Computed values

Within r2SCAN meta-GGA, O3-NaScO₂ [R3̄m] (under +4.5% shear between [0001] and [11̄00]) is found to have a mean distance to the nearest neighbour of 2.178 Å, a shortest distance from Sc to its first shell of neighbours of 2.124 Å and a longest distance from Sc to its first shell of neighbours of 2.142 Å.
HfZr2N3 [P21/m] was studied in HSE06 hybrid DFT, where its volume equals 11.8 Å³/atom.